Calculated properties

Task: estimate the DFT-LDA result for Hf3TiS8 in P-3m1.
Answer: calculated electronic band gap 0.2 eV

Q: What does WC give for Co2NiCu in I4/mmm?
A: The calculated electronic band gap is 0.0 eV.

Q: What does GGA-PBE give for the (110) face of FeCoPt2 in Pmmm (6.6-Å-thick slab)?
A: The average nearest-neighbor distance is 2.602 Å, the slab thickness between the outermost nuclei is 4.402 Å and the separation of the closest pair of atoms is 2.579 Å.

Q: What does PET-MAD-S 1.6 (machine-learned potential) give for a neutral missing Mo atom (v_{Mo}) (site 2 of 2) in delta3-molybdenum mononitride (32-atom supercell, Mo-rich conditions)?
A: The ΔEf is 0.8 eV.

Task: estimate the DFT-LDA result for a sheet of alpha-germanium(II) selenide in Pnma (2-layer) (remark: doubtful).
Answer: directionally averaged hole effective mass (harmonic mean) 0.217 m₀

Task: estimate the GGA-PBE result for Sr2CaMgF8 in I4/mmm.
Answer: theoretical density 3.759 g/cm3, average nearest-neighbor distance 2.330 Å, unit cell dimension a 5.548 Å, c-axis lattice parameter 11.24 Å, average distance between Ca and its 8 nearest neighbours 2.413 Å and average distance between Mg and its 8 nearest neighbours 2.287 Å

Q: What does PW91 give for rutile-type cobaltous fluoride (-1.6% biaxial strain in the (001) plane)?
A: The calculated HOMO-LUMO energy gap ΔEHL is 0.151 eV.

Q: What does rev-vdW-DF2 give for a sheet of SnMgTiTe4 in R3m (1L)?
A: The net spin moment is 0.1 Bohr magnetons per atom.

Task: estimate the GGA-PBEsol result for the (010) face of brookite titanium(IV) oxide (13.9-Å-thick slab).
Answer: calculated direct gap Eg,dir 2.195 eV
Experimentally, bulk TiO2 (brookite, Pbca) has a band gap of 3.0 eV.

Task: estimate the GGA-PBE result for substitutional W on the Nb site (W_{Nb}) (next to 3 C and 3 N) in Ti3Nb2C2N3 in R3m (16.7% W-doped).
Answer: unit cell dimension a 3.060 Å, c-axis lattice parameter 38.00 Å, mean dopant-site bond length (CN = 6) 2.168 Å and relative change in mean atomic volume -0.404 %

Task: estimate the r2SCAN meta-GGA result for ScAlB2N4 in P3m1 (remark: doubtful: it includes the strain energy of another functional's geometry).
Answer: energy relative to the composition-weighted average of AlBN2 and ScBN2 in their P3m1 forms 28.38 meV/atom

Q: What does GFN1-xTB (tight binding) give for In2PAs in P-4m2?
A: The V/N is 27 Å^3/atom.

Task: estimate the GGA-PBEsol result for the (11-20) face of Ga2AsSb in P3m1 (6.2-Å-thick slab).
Answer: E_surf 0.5 J m-2

Task: estimate the PBE+D3(BJ) result for Pb substituting for Ga in Cu2GaAlO4 in P-3m1 (1 in 4) (remark: doubtful: it includes the strain energy of another functional's geometry).
Answer: substitution energy E_sub 4.9 eV

Task: estimate the SevenNet-l3i5 (machine-learned potential) result for Mg2SnZnO4 in Cmmm.
Answer: formation enthalpy -1.7 eV atom⁻¹

Task: estimate the SevenNet-l3i5 (machine-learned potential) result for the (11-20) face of GaAlN2 in P3m1 (6.3-Å-thick slab).
Answer: E_surf 1.9 J m-2

Q: What does GGA-PBEsol give for GaAlP2 in Cm?
A: The formation enthalpy is -0.5 eV atom⁻¹.

Task: estimate the DFT-LDA result for substitutional Cd on the Bi site (Cd_{Bi}) in Ag3Bi in Pm-3m (on 1 of 8 sublattice sites).
Answer: substitution energy E_sub -0.6 eV

Q: What does GGA-PBEsol give for substitutional Ga on the Si site (Ga_{Si}) (site 2 of 3) in Ti4AlSi3 in Pm (16.7% Ga-doped)?
A: The density of states N(E) averaged over approximately EF ± 0.4 eV is 0.560 states/eV per atom.

Q: What does GGA-PBE give for TaTiZnSi in Fmmm (remark: doubtful: it includes the strain energy of another functional's geometry)?
A: The energy relative to the composition-weighted average of Ti2ZnSi and Ta2ZnSi in their Pmmm forms is -21.15 meV/atom.

Task: estimate the AM05 result for substitutional Fe on the Al site (Fe_{Al}) in In2AlGaP2As2 in Fmm2 (on 1 of 4 sublattice sites) (remark: doubtful: it includes the strain energy of another functional's geometry).
Answer: substitution energy E_sub 2.3 eV

Q: What does r2SCAN meta-GGA give for Li2TaNbO6 in R3 (remark: doubtful: it includes the strain energy of another functional's geometry)?
A: The formation enthalpy is -2.9 eV atom⁻¹.

Q: What does r2SCAN+rVV10 give for the (11-20) surface of GeSi2 in P3m1 (5.8 Å film, hydrogen-capped)?
A: The E_surf with the bulk solid and H2 molecules as reference states is 0.294 J m-2.

Q: What does GGA-PBE give for TiW in Cmmm (remark: doubtful: it includes the strain energy of another functional's geometry)?
A: The formation enthalpy is 0.0 eV atom⁻¹.